Calculated properties

We ran DD-RSH-CAM on a H_{Sb} center in Al2SbAs (space group P-4m2, tetragonal) (alloy with an ordered atomic arrangement) and found that its shortest H–Al bond length, q = +2 is 1.87 angstrom, its H displacement from the ideal lattice site, charge state +2 is 1.22 angstrom, its shortest H–Al bond length, q = 0 is 1.85 angstrom and its H displacement from the ideal lattice site, charge state 0 is 1.41 angstrom.